Simulation summary

With GGA-PBEsol, we obtain for full-Heusler Co2GaHf a net magnetization of 0.24 μB/atom. Measurements on Co2GaHf (Fm-3m) find a saturation moment per atom of 0.135 μB (at 4.2 or 5 K). Calculations on monoclinic Ge2Ni3Ru3Si2 in Cm, #8 with GGA-PBEsol yield an atomic volume of 13.5 Å^3/atom.